adatom of phosphorus on the ZrSi₂(021) surface terminated by silicon atoms, axes c < a < b, 1.6 P atoms/nm², most stable site by rev-vdW-DF2 => P vibrational frequency (lowest of three modes, frozen lattice) 125 1/cm, P vib. freq. (fixed host, 2nd highest of 3 modes) 268 1/cm, P local vibrational mode (LVM) frequency, highest of three, host frozen 315 1/cm
atomic P on the Si-terminated hexagonal MoSi2(10-11) surface, 1.4 P atoms/nm², most stable site by rev-vdW-DF2 => P vibrational frequency (lowest of three modes, frozen lattice) 158 1/cm, P vib. freq. (fixed host, 2nd highest of 3 modes) 227 1/cm, P local vibrational mode (LVM) frequency, highest of three, host frozen 300 1/cm